- α-cristobalite SiO2(101) with 4.9 single silanols per nm², reaction O-SiHMe(OEt)* + O3 → O-SiH(OEt)(OOOMe)* (oxidant's insertion; following O-H* + SiHMe(OEt)2 → O-SiHMe(OEt)* + EtOH; the grafted Si is bonded to one O of the surface), 1.63 nm² cell: transition-state theory on r²SCAN+rVV10 (remark: not checked against measurements; a lower path may exist; one determinant describes ozone poorly) log10 of the number of barrier crossings per second per free site from the gas at 1 Torr, 100 °C -5.2, log10 of the number of barrier crossings per second per free site from the gas at 1 Torr, 200 °C -3.7, log10 of the number of barrier crossings per second per free site from the gas at 1 Torr, 300 °C -2.7, log10 of the number of barrier crossings per second per free site from the gas at 1 Torr, 400 °C -2.0, log10 k (s⁻¹) for barrier crossing from the adsorbed state, 100 °C 1.2, log10 k (s⁻¹) for barrier crossing from the adsorbed state, 200 °C 3.3
- β-ZrF₄ (100) surface, ligand transfer F* + SiBr4 → Br* + SiFBr3, which hands Br to a top Zr atom (originally bonded to 6 F), surface unit cell of 1.54 nm²: transition-state theory on HSE06-D3(BJ)//r²SCAN+rVV10 (remark: r2SCAN+rVV10 missed its lab check on barriers) common logarithm of the reaction frequency per free site in s⁻¹ at 150 °C, gas supplied at 1 Torr -3.9, common logarithm of the reaction frequency per free site in s⁻¹ at 250 °C, gas supplied at 1 Torr -3.2, common logarithm of the reaction frequency per free site in s⁻¹ at 350 °C, gas supplied at 1 Torr -2.7, log10 k (k in s⁻¹) at 150 °C, starting from the adsorbed state 1.9, log10 k (k in s⁻¹) at 250 °C, starting from the adsorbed state 3.8, log10 k (k in s⁻¹) at 350 °C, starting from the adsorbed state 5.1
- α-AlF3(11-20), ligand transfer F* + SiCl4 → Cl* + SiFCl3, which hands Cl to a top Al atom (originally bonded to 5 F), 1.39 nm² cell: transition-state theory on ωB97M-V//r²SCAN+rVV10 (remark: r2SCAN+rVV10 missed its lab check on barriers; the products lie above the transition state) common logarithm of the reaction frequency per free site in s⁻¹ at 150 °C, gas supplied at 1 Torr 4.2, common logarithm of the reaction frequency per free site in s⁻¹ at 250 °C, gas supplied at 1 Torr 3.4, common logarithm of the reaction frequency per free site in s⁻¹ at 350 °C, gas supplied at 1 Torr 2.9, log10 k (k in s⁻¹) at 150 °C, starting from the adsorbed state 8.0, log10 k (k in s⁻¹) at 250 °C, starting from the adsorbed state 8.7, log10 k (k in s⁻¹) at 350 °C, starting from the adsorbed state 9.2
- clean (0001) surface of Co, reaction SiCl4 → SiCl3* + Cl* (dissociative adsorption), surface cell area 0.84 nm²: transition-state theory on r²SCAN+rVV10 (remark: this method missed its lab check on barriers) log10 of the number of barrier crossings per second per free site from the gas at 1 Torr, 100 °C 2.6, log10 of the number of barrier crossings per second per free site from the gas at 1 Torr, 200 °C 2.5, log10 of the number of barrier crossings per second per free site from the gas at 1 Torr, 300 °C 2.5, log10 of the number of barrier crossings per second per free site from the gas at 1 Torr, 400 °C 2.5, log10 k (s⁻¹) for barrier crossing from the adsorbed state, 100 °C 6.9, log10 k (s⁻¹) for barrier crossing from the adsorbed state, 200 °C 8.1
- a-HfF₄, ligand transfer F* + BBr3 → Br* + BFBr2, which hands Br to a top Hf atom (originally bonded to 6 F), surface unit cell of 1.39 nm²: transition-state theory on r²SCAN+rVV10 (remark: this method missed its lab check on barriers; one site of one small amorphous model) common logarithm of the reaction frequency per free site in s⁻¹ at 150 °C, gas supplied at 1 Torr 4.1, common logarithm of the reaction frequency per free site in s⁻¹ at 250 °C, gas supplied at 1 Torr 3.4, common logarithm of the reaction frequency per free site in s⁻¹ at 350 °C, gas supplied at 1 Torr 2.9
- Ge(100)-(2×1) with 0.5 ML SH and 0.5 ML H, one of each per dimer, every SH on the same side of the dimer row, reaction S-H* + TiCl4 → S-TiCl3* + HCl (first ligand exchange), surface cell area 1.28 nm²: transition-state theory on r²SCAN+rVV10 (remark: this method missed its lab check on barriers) log10 of the number of barrier crossings per second per free site from the gas at 1 Torr, 100 °C -3.1, log10 of the number of barrier crossings per second per free site from the gas at 1 Torr, 200 °C -2.3, log10 of the number of barrier crossings per second per free site from the gas at 1 Torr, 300 °C -1.8, log10 of the number of barrier crossings per second per free site from the gas at 1 Torr, 400 °C -1.4, log10 k (s⁻¹) for barrier crossing from the adsorbed state, 100 °C 3.7, log10 k (s⁻¹) for barrier crossing from the adsorbed state, 200 °C 5.6
- fivefold-coordinated site on GaF₃(01-12), ligand transfer F* + BCl3 → Cl* + BFCl2, which hands Cl to a top Ga atom (originally bonded to 5 F; already with 2 Cl in place of as many F), surface unit cell of 2.01 nm²: transition-state theory on HSE06-D3(BJ)//r²SCAN+rVV10 (remark: r2SCAN+rVV10 missed its lab check on barriers; a higher saddle may lie on the way; other bonds change too; the saddle covers only a later part of the step) common logarithm of the reaction frequency per free site in s⁻¹ at 250 °C, gas supplied at 1 Torr -6.9, common logarithm of the reaction frequency per free site in s⁻¹ at 350 °C, gas supplied at 1 Torr -5.6, log10 k (k in s⁻¹) at 150 °C, starting from the adsorbed state -8.8, log10 k (k in s⁻¹) at 250 °C, starting from the adsorbed state -4.6, log10 k (k in s⁻¹) at 350 °C, starting from the adsorbed state -1.8
- 4H-SiC(0001), with one OH on each top Si atom, reaction O-H* + Si2Cl6 → O-Si(SiCl3)Cl2* + HCl (first ligand exchange; SiCl3 = trichlorosilyl), 0.98 nm² cell: transition-state theory on HSE06-D3(BJ)//r²SCAN+rVV10 (remark: r2SCAN+rVV10 missed its lab check on barriers; on the hexagonally stacked one of this polytype's two terraces) log10 of the number of barrier crossings per second per free site from the gas at 1 Torr and 100 °C -16.7, log10 of the number of barrier crossings per second per free site from the gas at 1 Torr and 200 °C -13.3, log10 of the number of barrier crossings per second per free site from the gas at 1 Torr and 300 °C -11.1, log10 of the number of barrier crossings per second per free site from the gas at 1 Torr and 400 °C -9.6, log10 k for the surface reaction of the adsorbed reactant (k in s⁻¹, 100 °C) -12.0, log10 k for the surface reaction of the adsorbed reactant (k in s⁻¹, 200 °C) -7.1
- β-Si3N4(10-10) with 4.5 NH2 and 4.5 NH per nm², etch step (*N)3Si(NH2) + HF(g) → (*N)2SiF(NH2) + *NH (HF breaking the Si-N back bond), 1.32 nm² cell: transition-state theory on HSE06-D3(BJ)//r²SCAN+rVV10 with a CCSD(T) cluster correction (remark: r2SCAN+rVV10 missed its lab check on barriers; a higher saddle may lie on the way) decadic logarithm of the barrier-crossing frequency per vacant site in s⁻¹ from the gas at 1 Torr and 250 °C -8.8, decadic logarithm of the barrier-crossing frequency per vacant site in s⁻¹ from the gas at 1 Torr and 600 °C -4.2, log₁₀ of the surface reaction rate constant k (s⁻¹) from the adsorbed state at 25 °C -20.6, log₁₀ of the surface reaction rate constant k (s⁻¹) from the adsorbed state at 250 °C -6.2, log₁₀ of the surface reaction rate constant k (s⁻¹) from the adsorbed state at 600 °C 1.4
- clean GaP(001)-2×4 with heterodimers, reaction H2O(g) → OH* + H* (dissociative adsorption; OH goes to the Ga atom and H to the P atom) at the two atoms of one dimer (bare Ga and bare P), 2.36 nm² surface cell: transition-state theory on HSE06-D3(BJ)//r²SCAN+rVV10 (remark: r2SCAN+rVV10 missed its lab check on barriers) log10 of the number of barrier crossings per second per free site from the gas at 1 Torr and 400 °C 1.3, log10 of the number of barrier crossings per second per free site from the gas at 1 Torr and 550 °C 1.6, log10 of the number of barrier crossings per second per free site from the gas at 1 Torr and 700 °C 1.8, log10 k for the surface reaction of the adsorbed reactant (k in s⁻¹, 400 °C) 7.1, log10 k for the surface reaction of the adsorbed reactant (k in s⁻¹, 550 °C) 7.9, log10 k for the surface reaction of the adsorbed reactant (k in s⁻¹, 700 °C) 8.5
- hydroxylated β-phase Ga₂O₃(010) surface, with terminal and bridging OH densities of 5.8 and 5.8 nm⁻², reaction O-H* + SiH2Cl2 → O-SiH2Cl* + HCl (first ligand exchange), 1.37 nm² surface cell: transition-state theory on rev-vdW-DF2//r²SCAN+rVV10 (remark: r2SCAN+rVV10 missed its lab check on barriers; a higher saddle may lie on the way; a lower path may exist; other bonds change too) log10 of the number of barrier crossings per second per free site from the gas at 1 Torr and 100 °C 1.2, log10 of the number of barrier crossings per second per free site from the gas at 1 Torr and 200 °C 1.1, log10 of the number of barrier crossings per second per free site from the gas at 1 Torr and 300 °C 1.1, log10 of the number of barrier crossings per second per free site from the gas at 1 Torr and 400 °C 1.1
- (100)-oriented Si₀.₅Ge₀.₅ with a 2×1 surface whose dimer atoms each carry one F, etch step (*Si)GeF3 + HF(g) → *SiH + GeF4(g) (HF breaking the last Ge-Si back bond; once the site has reacted with 2 F2), at the Ge that starts bonded to F at 1.70, F at 1.76, F at 1.76, F at 2.27 and Si at 2.37 Å, whose 2.37 Å bond breaks, 1.22 nm² cell: transition-state theory on HSE06-D3(BJ)//r²SCAN+rVV10 (remark: r2SCAN+rVV10 missed its lab check on barriers; one random arrangement of the alloy) decadic logarithm of the barrier-crossing frequency per vacant site in s⁻¹ from the gas at 1 Torr and 25 °C -26.8, decadic logarithm of the barrier-crossing frequency per vacant site in s⁻¹ from the gas at 1 Torr and 250 °C -14.2, decadic logarithm of the barrier-crossing frequency per vacant site in s⁻¹ from the gas at 1 Torr and 600 °C -7.4, log₁₀ of the surface reaction rate constant k (s⁻¹) from the adsorbed state at 25 °C -20.6, log₁₀ of the surface reaction rate constant k (s⁻¹) from the adsorbed state at 250 °C -6.5
- otherwise bare AlSb(110), reaction PH3(g) + CH3* → PH2* + CH4(g) (exchange with a surface group; the molecule's H atom bonds to the surface group's C atom, and the rest of the molecule stays on the surface) at a surface Al atom, neighbouring Sb atom carrying H, lateral cell area 1.61 nm²: transition-state theory on r²SCAN+rVV10 (remark: not checked against measurements; the barrier may be largely the molecule's release from another site) log10 of the number of barrier crossings per second per free site from the gas at 1 Torr, 400 °C 0.1, log10 of the number of barrier crossings per second per free site from the gas at 1 Torr, 550 °C 0.4, log10 of the number of barrier crossings per second per free site from the gas at 1 Torr, 700 °C 0.6, log10 k (s⁻¹) for barrier crossing from the adsorbed state, 400 °C 2.8, log10 k (s⁻¹) for barrier crossing from the adsorbed state, 550 °C 4.4, log10 k (s⁻¹) for barrier crossing from the adsorbed state, 700 °C 5.6
- clean rutile-type GeO₂(110), etch step CH2F2(g) → CH2F (on 1 O) + F (on 1 Ge) (CH2F2 breaking its C-F bond), 1.07 nm² supercell: transition-state theory on rev-vdW-DF2//r²SCAN+rVV10 (remark: not checked against measurements; sensitive to the slab's thickness) decadic logarithm of the barrier-crossing frequency per vacant site in s⁻¹ from the gas at 1 Torr and 25 °C -9.5, decadic logarithm of the barrier-crossing frequency per vacant site in s⁻¹ from the gas at 1 Torr and 250 °C -5.0, decadic logarithm of the barrier-crossing frequency per vacant site in s⁻¹ from the gas at 1 Torr and 600 °C -2.4, log₁₀ of the surface reaction rate constant k (s⁻¹) from the adsorbed state at 25 °C -7.5, log₁₀ of the surface reaction rate constant k (s⁻¹) from the adsorbed state at 250 °C 1.0, log₁₀ of the surface reaction rate constant k (s⁻¹) from the adsorbed state at 600 °C 5.6
- clean InP(001)-2×4 with heterodimers, reaction As(CH3)3(g) → As(CH3)2* + CH3* (dissociative adsorption; As(CH3)2 goes to the P atom and CH3 to the In atom) at the two atoms of one dimer (bare In and bare P), 2.77 nm² surface cell: transition-state theory on r²SCAN+rVV10 (remark: this method missed its lab check on barriers) log10 of the number of barrier crossings per second per free site from the gas at 1 Torr and 400 °C -6.0, log10 of the number of barrier crossings per second per free site from the gas at 1 Torr and 550 °C -4.5, log10 of the number of barrier crossings per second per free site from the gas at 1 Torr and 700 °C -3.4, log10 k for the surface reaction of the adsorbed reactant (k in s⁻¹, 400 °C) -1.3, log10 k for the surface reaction of the adsorbed reactant (k in s⁻¹, 550 °C) 1.3, log10 k for the surface reaction of the adsorbed reactant (k in s⁻¹, 700 °C) 3.1
- pristine bixbyite In₂O₃(111), etch step *InF2 + HF(g) → *InF2-F + H (on 1 O), where F is shared with In and In (HF splitting its H-F bond; once the site has reacted with 2 HF), 1.78 nm² supercell: transition-state theory on r²SCAN+rVV10 (remark: not checked against measurements; a lower path may exist) decadic logarithm of the barrier-crossing frequency per vacant site in s⁻¹ from the gas at 1 Torr and 600 °C 1.1, log₁₀ of the surface reaction rate constant k (s⁻¹) from the adsorbed state at 25 °C -12.6, log₁₀ of the surface reaction rate constant k (s⁻¹) from the adsorbed state at 250 °C -1.9, log₁₀ of the surface reaction rate constant k (s⁻¹) from the adsorbed state at 600 °C 3.9
- dimerized Si(100)-(2×1) with one terminal Si-H bond per dimer atom, etch step (*Si)2(*SiH)Si• + HBr(g) → (*Si)2(*SiH)SiBr + H(g) (the dangling bond taking Br from HBr), 1.18 nm² supercell: transition-state theory on HSE06-D3(BJ)//r²SCAN+rVV10 with a CCSD(T) cluster correction (remark: this method missed its lab check on barriers; semilocal DFT tends to lower or remove radicals' barriers) decadic logarithm of the barrier-crossing frequency per vacant site in s⁻¹ from the gas at 1 Torr and 25 °C -3.1, decadic logarithm of the barrier-crossing frequency per vacant site in s⁻¹ from the gas at 1 Torr and 250 °C 0.0, decadic logarithm of the barrier-crossing frequency per vacant site in s⁻¹ from the gas at 1 Torr and 600 °C 1.9, log₁₀ of the surface reaction rate constant k (s⁻¹) from the adsorbed state at 25 °C 4.3, log₁₀ of the surface reaction rate constant k (s⁻¹) from the adsorbed state at 250 °C 8.4
- fluorinated TiO₂(101) (anatase) bearing 5.2 terminal F/nm² and 5.2 bridging F/nm², etch step *TiF2 + HF(g) → *TiF2-F + H (on 1 O) (HF splitting its H-F bond), 1.16 nm² supercell: transition-state theory on HSE06-D3(BJ)//r²SCAN+rVV10 (remark: not checked against measurements) decadic logarithm of the barrier-crossing frequency per vacant site in s⁻¹ from the gas at 1 Torr and 25 °C -16.8, decadic logarithm of the barrier-crossing frequency per vacant site in s⁻¹ from the gas at 1 Torr and 250 °C -8.7, decadic logarithm of the barrier-crossing frequency per vacant site in s⁻¹ from the gas at 1 Torr and 600 °C -4.3, log₁₀ of the surface reaction rate constant k (s⁻¹) from the adsorbed state at 25 °C -10.1, log₁₀ of the surface reaction rate constant k (s⁻¹) from the adsorbed state at 250 °C -0.9
- amorphous HfO2 with 6.7 OH per nm², reaction O-H* + ZnEt2 → O-ZnEt* + C2H6 (first ligand exchange), 1.19 nm² cell: transition-state theory on ωB97M-V//r²SCAN+rVV10 (remark: r2SCAN+rVV10 missed its lab check on barriers; one patch of a glass that a learned potential made) log10 of the number of barrier crossings per second per free site from the gas at 1 Torr, 200 °C 3.1, log10 of the number of barrier crossings per second per free site from the gas at 1 Torr, 300 °C 2.6, log10 of the number of barrier crossings per second per free site from the gas at 1 Torr, 400 °C 2.2, log10 k (s⁻¹) for barrier crossing from the adsorbed state, 100 °C 2.7, log10 k (s⁻¹) for barrier crossing from the adsorbed state, 200 °C 4.8, log10 k (s⁻¹) for barrier crossing from the adsorbed state, 300 °C 6.1
- clean Ge(001)-2×1, reaction AsH3(g) → AsH2* + H* (dissociative adsorption; AsH2 goes to the Ge atom and H to the P atom) at the two atoms of one dimer (bare Ge and bare P), 2.56 nm² cell: transition-state theory on rev-vdW-DF2//r²SCAN+rVV10 (remark: r2SCAN+rVV10 missed its lab check on barriers) log10 of the number of barrier crossings per second per free site from the gas at 1 Torr, 300 °C 1.1, log10 of the number of barrier crossings per second per free site from the gas at 1 Torr, 400 °C 1.3, log10 of the number of barrier crossings per second per free site from the gas at 1 Torr, 500 °C 1.5
- CaF2(111), ligand transfer F* + Hacac → acac* + HF, which hands acac to a top Ca atom (originally bonded to 7 F), 1.52 nm² cell: transition-state theory on r²SCAN+rVV10 (remark: this method missed its lab check on barriers; a lower path may exist; the products lie above the transition state) common logarithm of the reaction frequency per free site in s⁻¹ at 150 °C, gas supplied at 1 Torr 1.3, common logarithm of the reaction frequency per free site in s⁻¹ at 250 °C, gas supplied at 1 Torr 1.0, common logarithm of the reaction frequency per free site in s⁻¹ at 350 °C, gas supplied at 1 Torr 0.8, log10 k (k in s⁻¹) at 150 °C, starting from the adsorbed state 4.5, log10 k (k in s⁻¹) at 250 °C, starting from the adsorbed state 6.0, log10 k (k in s⁻¹) at 350 °C, starting from the adsorbed state 7.1
- Ge(001)-(2×1)-H surface, reaction SnCl2(g) + H* → SnHCl2* (insertion in a surface bond) at a surface Sn atom next to Ge, surface cell area 2.56 nm²: transition-state theory on rev-vdW-DF2//r²SCAN+rVV10 (remark: not checked against measurements) log10 of the number of barrier crossings per second per free site from the gas at 1 Torr, 300 °C -3.4, log10 of the number of barrier crossings per second per free site from the gas at 1 Torr, 400 °C -2.7, log10 of the number of barrier crossings per second per free site from the gas at 1 Torr, 500 °C -2.1, log10 k (s⁻¹) for barrier crossing from the adsorbed state, 300 °C 2.6, log10 k (s⁻¹) for barrier crossing from the adsorbed state, 400 °C 4.1, log10 k (s⁻¹) for barrier crossing from the adsorbed state, 500 °C 5.2
- GaAs(110) with OH on every surface Ga and H on every surface As, one per atom, reaction O-H* + WF6 → O-WF5* + HF (first ligand exchange), surface cell area 1.35 nm²: transition-state theory on RPBE//r²SCAN+rVV10 (remark: r2SCAN+rVV10 missed its lab check on barriers) log10 of the number of barrier crossings per second per free site from the gas at 1 Torr, 100 °C -16.0, log10 of the number of barrier crossings per second per free site from the gas at 1 Torr, 200 °C -12.6, log10 of the number of barrier crossings per second per free site from the gas at 1 Torr, 300 °C -10.4, log10 of the number of barrier crossings per second per free site from the gas at 1 Torr, 400 °C -8.9
- clean (10-10)-oriented InN surface, reaction GeH4(g) → GeH3* + H* (dissociative adsorption; GeH3 goes to the In atom and H to the N atom) at two bonded surface atoms (bare In and bare N), surface cell area 1.61 nm²: transition-state theory on RPBE//r²SCAN+rVV10 (remark: r2SCAN+rVV10 missed its lab check on barriers; the saddle may be that of another motion) log10 of the number of barrier crossings per second per free site from the gas at 1 Torr, 400 °C 0.3, log10 of the number of barrier crossings per second per free site from the gas at 1 Torr, 550 °C 0.9, log10 of the number of barrier crossings per second per free site from the gas at 1 Torr, 700 °C 1.3, log10 of the rate constant in s⁻¹ from an intermediate at 400 °C 4.1, log10 of the rate constant in s⁻¹ from an intermediate at 550 °C 5.7, log10 of the rate constant in s⁻¹ from an intermediate at 700 °C 6.8